Computed values

CHC(a) → CH(a) + C(a) on Ir(111) precovered with 5.8 × 10¹⁴ N atoms/cm², surface cell area 1.03 nm²
functional: rev-vdW-DF2
remark: this method missed its lab check on clean surfaces' barriers
reverse reaction barrier with respect to separately adsorbed products: 1.27 eV

dissociation of adsorbed CH$_{3}$CH$_{2}$I into adsorbed C$_{2}$H$_{5}$ and I on F-precovered Ru(0001) (11.8 F atoms per nm²), surface cell area 1.02 nm²
functional: RPBE//rev-vdW-DF2
remark: the layer rearranges into a higher form than its reference, and a lower one may exist; the barrier may be far too high, as the path may not begin at the reactant's lowest pose; only an estimate, as no saddle converged
reverse reaction barrier with respect to separately adsorbed products: 1.56 eV